Simulation summary

BaSr(SO₃)₂ in C2/c, no. 15 by r2SCAN -> 5p orbital population per Ba atom (occupied states) 6.0, VBM-referenced center of mass of the occupied Ba 5p partial DOS -11.43 eV, 3p orbital population per S atom (occupied states) 2.1, VBM-referenced center of mass of the occupied S 3p partial DOS -5.37 eV, 2p orbital population per O atom (occupied states) 5.0, VBM-referenced center of mass of the occupied O 2p partial DOS -3.53 eV
BaHI₂ in C2/m, no. 12 by r2SCAN+rVV10 -> magnitude of CQ(H) 0.206 MHz, highest nuclear quadrupole resonance frequency of hydrogen 0.159 MHz
Cu₂HfBr₆ in R3̄, no. 148 by r2SCAN+rVV10 -> valence-band separation Ev1 − Ev2 0.00 eV
LiTlY₂S₄ in Cmcm, no. 63 by r2SCAN -> main component Vzz of the EFG tensor at Li -0.048 ×10²¹ V/m², η of the EFG at Li 0.15, magnitude of CQ(Li) 0.046 MHz, highest nuclear quadrupole resonance frequency of lithium 0.023 MHz, main component Vzz of the EFG tensor at Tl 10.3 ×10²¹ V/m², η of the EFG at Tl 0.36